DFT results

At the B2GP-PLYP-D3(BJ)//ωB97X-D3(BJ) level, the gas-phase ion-pair formation e⁻ + BFBr2 → BFBr⁺ + Br⁻ + e⁻ (remark: not checked against measurements) shows a thermochemical threshold energy at 0 K of 8.68 eV.